First-principles data

ScGaN2 in P3m1, -4.5% uniaxial strain along [1-100], other dimensions held by DFT (PBEsol) → energy relative to the unstrained structure 22.66 meV/atom, uniaxial stress (+ tensile, − compressive) -12.35 GPa
In2Y2Se5S in No. 8, -3% [001] uniaxial strain by rVV10 → energy relative to the unstrained structure 4.151 meV/atom, uniaxial stress (+ tensile, − compressive) -1.483 GPa